With transition-state theory on rev-vdW-DF2//r²SCAN+rVV10, we obtain for MoCl5 adsorbed on a full inhibitor layer of butylsilane (bound by SiH3(nBu) + H* → SiC4H11* + H2; 2.7 per nm²), less one molecule per cell, on amorphous Al2O3 with 7.2 OH/nm² (at a gas pressure of 10 Pa, in a 1.11 nm² simulation cell) (remark: not checked against measurements; one patch of a glass that a learned potential made; the slab has a lower form; with estimated vibrations) a log10(equilibrium coverage) of the molecularly adsorbed species at 400 °C, as a fraction of sites and with reactions neglected of -6.0.
Calculations on butylphosphonic acid adsorbed on bare W(110) (1.13 nm² cell, gas at 10 Pa) with transition-state theory on optB88-vdW//r²SCAN+rVV10 (remark: not checked against measurements) yield a log10(equilibrium coverage) of the molecularly adsorbed species at 250 °C, as a fraction of sites and with reactions neglected of 0.0.
With transition-state theory on r²SCAN+rVV10, we obtain for MoO2Cl2 adsorbed on a full inhibitor layer of bis(dimethylamino)dimethylsilane (bound by SiMe2(NMe2)2 + H* → SiC4H12N* + C2H7N; 0.7 per nm²) on methylated amorphous SiO2 (a model of SiOCH), with 2.8 Si-CH3 and 1.4 OH per nm² (1.45 nm² cell, gas at 10 Pa) (remark: not checked against measurements; one patch of a glass that a learned potential made; the slab may have a lower form; with estimated vibrations) a log10(equilibrium coverage) of the molecularly adsorbed species at 400 °C, as a fraction of sites and with reactions neglected of -9.6.
Calculations on bis(acetylacetonato)dioxomolybdenum adsorbed on a full inhibitor layer of acetylacetone (enol) (bound by Hacac + NH2* → C5H7O2* + NH3; 3.4 per nm²) on a-Si3N4 surface bearing 4.3 NH2 groups and 4.3 NH groups per nm² (at a gas pressure of 10 Pa, in a 1.16 nm² simulation cell) with transition-state theory on rev-vdW-DF2//r²SCAN+rVV10 (remark: not checked against measurements; crowded by its periodic images; one patch of a glass that a learned potential made; the slab has a lower form; with estimated vibrations) yield a log10(equilibrium coverage) of the molecularly adsorbed species at 250 °C, as a fraction of sites and with reactions neglected of -6.3.
With transition-state theory on optB88-vdW//r²SCAN+rVV10, we obtain for MoCl5 adsorbed on a full inhibitor layer of butylphosphonic acid (bound by BuPO3H2 → PC4H10O3* + ½ H2; 5.7 per nm²), less one molecule per cell, on clean ruthenium (0001) surface (at a gas pressure of 10 Pa, in a 1.57 nm² simulation cell) (remark: not checked against measurements; each molecule is taken to wait as the bound ion; the adsorbed precursor is ionized, so this holds only at about one per cell; the reference layer relaxed to a lower form; with estimated vibrations) a log10(equilibrium coverage) of the molecularly adsorbed species at 400 °C, as a fraction of sites and with reactions neglected of -0.1.
With transition-state theory on ωB97M-V//r²SCAN+rVV10, we obtain for tetrakis(dimethylamido)hafnium adsorbed on a full inhibitor layer of methanesulfonic acid (bound by MeSO3H + OH* → CH3SO3* + H2O; 4.2 per nm²) on amorphous HfO2 with 6.7 OH/nm² (at a gas pressure of 10 Pa, in a 1.19 nm² simulation cell) (remark: not checked against measurements; one patch of a glass that a learned potential made; with estimated vibrations) a log10(equilibrium coverage) of the molecularly adsorbed species at 250 °C, as a fraction of sites and with reactions neglected of -12.4.
Calculations on MoOF4 adsorbed on a full inhibitor layer of butanethiol (bound by BuSH → C4H9S* + ½ H2; 5.9 per nm²), less one molecule per cell, on bare Mo(110) (1.54 nm² cell, gas at 10 Pa) with transition-state theory on rev-vdW-DF2//r²SCAN+rVV10 (remark: not checked against measurements; it binds more strongly between the inhibitors; the adsorbed precursor is ionized, so this holds only at about one per cell; with estimated vibrations) yield a log10(equilibrium coverage) of the molecularly adsorbed species at 400 °C, as a fraction of sites and with reactions neglected of -3.7.
Calculations on tetrakis(dimethylamido)hafnium adsorbed on a full inhibitor layer of butylphosphonic acid (bound by BuPO3H2 + OH* → PC4H10O3* + H2O; 3.4 per nm²), less one molecule per cell, on amorphous TiO2 with 4.1 OH/nm² (at a gas pressure of 10 Pa, in a 1.46 nm² simulation cell) with transition-state theory on rev-vdW-DF2//r²SCAN+rVV10 (remark: not checked against measurements; a better pose may have been missed; one patch of a glass that a learned potential made; the adsorbed precursor has a lower state, perhaps behind a barrier; the reference layer relaxed to a lower form; with estimated vibrations) yield a log10(equilibrium coverage) of the molecularly adsorbed species at 250 °C, as a fraction of sites and with reactions neglected of -13.8.